Calculated properties

| crystal | space group | case | theory | remark | isotropic HFCC of ⁸⁹Y [MHz] | Y-89 axial HFCC b (A∥ = a_iso + 2b) [MHz] |
|---|---|---|---|---|---|---|
| cubic yttrium oxide | Ia-3 | Ge incorporated on the Y sublattice paired with N incorporated on the O sublattice (Ge_Y–N_O), charge +3, spin 1/2, on the Y site with 6 O at a mean 2.28 Å, about C1 symmetry, nucleus: Y with 5 O at 2.16 to 2.28 Å, 3.27 Å from the atom with the most spin | PBEsol on HSE06 geometries | the isotropic part lacks core polarization | -0.82 | -0.37 |